Simulation summary

Ru-Pt compound Ru₄Pt (No. 139)
functional: PET-OMat-S (machine-learned potential)
volume: 14.2 Å³ per atom

zirconium titanium molybdenum silicide (ZrTi₂MoSi₈) (No. 21), [001] axis strained uniaxially by -2.4%
functional: SevenNet-0 (machine-learned potential)
volume: 14.5 Å³ per atom

Eu-Hg-Cd compound Eu₂HgCd (No. 225)
functional: DFT (PBE)
volume: 29.8 Å³ per atom

B5 P6 Sc1 (No. 189), 2 GPa
functional: PBE+D3(BJ)
volume: 15.2 Å³ per atom